First-principles data

Within DFT (r2SCAN), trigonal MgIr2O6 in P321, trigonal is found to have a magnetization M of 0.0 μ_B/atom.
Within DFT (r2SCAN), Sc2Zn in Cmcm is found to have a per-atom electron population of the occupied Sc(3d) states of 2.0, an occupied Sc 3d band center relative to the Fermi level of -1.09 eV, a per-atom electron population of the occupied Zn(3d) states of 9.9 and an occupied Zn 3d band center relative to the Fermi level of -7.17 eV.
Within DFT (r2SCAN), tetragonal HfNiPtCu in I-4m2, tetragonal is found to have a volume of 14 Å³/atom.
trigonal Zn4B2S6O25 in P-3, trigonal was studied in DFT (r2SCAN), where its average Zn Bader charge equals 1.51 e, its average B Bader charge equals 2.47 e, its average S Bader charge equals 4.12 e and its average O Bader charge equals -1.43 e.
Within DFT (r2SCAN), rhombohedral Sc4Ni2RuGa in R-3m, rhombohedral is found to have a NN Sc–Ru separation of 2.70 Å, a NN Sc–Ni separation of 2.72 Å and a NN Sc–Ga separation of 2.81 Å.
Within DFT (r2SCAN), tetragonal V3CrPd12 in P4/mmm, tetragonal is found to have a highest spin moment in any atom-centred sphere of 3.51 μB.
tetragonal FeNi2Rh in P4/mmm, tetragonal was studied in DFT (r2SCAN), where its spontaneous magnetization equals 1.35 T and its spin polarization at the Fermi level equals -30 %.
Hf3TaN in Pmn21 was studied in DFT (r2SCAN), where its ρλ figure of merit along the worst transport axis equals 64.4 ×10⁻¹⁶ Ω m².